Simulation summary

We ran LDA on a (100) film of IrCuZnGa (about 10 Å thick) and found that its density of states within about 0.2 eV of the Fermi level is 0.341 states/eV per atom. When ZnSiO3 (phase not stated) is measured, the formation enthalpy is -1260 kJ/mol (298 K). We ran HSE06 on ZnSiO3 in Pnma and found that its formation energy is -2.14 eV/atom. When a sheet of HfZr2TiS8 in P2 (2 layers) is calculated with HSE06+D3, the cleavage energy is 0.26 J/m2. We ran PET-OMat-S (machine-learned potential) on FeCo3 in I4/mmm, tetragonal and found that its lowest optical phonon at the zone centre (negative if imaginary) is 142.7 cm⁻¹. When the (11-20) facet of Mn3Co3Si2 in R3m, rhombohedral (3.9 Å film) is calculated with r2SCAN, the magnetic moment is 1.99 μB/atom. We ran N12 on a sheet of SnAsSe3 in R3m (2 layers) and found that its calculated band gap is 0.00 eV. We ran r2SCAN on the (10-11) facet of PbMn2Cl6 in P-31m, trigonal (12.4 Å film) and found that its electron affinity is 3.67 eV. We ran PBEsol on a neutral vacant Ni site (VNi) (5-fold site) in Ni2HfGe2 in P4/nmm, tetragonal (40-atom cell) and found that its density of states within about 0.4 eV of the Fermi level is 0.514 states/eV per atom. We ran r²SCAN+SOC on LaOs2Ga2C in P4/mmm, tetragonal and found that its calculated band gap is 0.00 eV. We ran r²SCAN+D3(BJ) on a sheet of Bi2Sb2STe5 in P2/m (1 layer) and found that its cleavage energy is 0.32 J/m2. We ran PBEsol on the (110) surface of Ti3IrO in Cmcm (8.6 Å film) and found that its density of states within about 0.4 eV of the Fermi level is 0.820 states/eV per atom. When a sheet of SnSeTe is calculated with r²SCAN+rVV10, the lattice constant a is 3.963 Å and the height between the outermost atoms is 10.07 Å.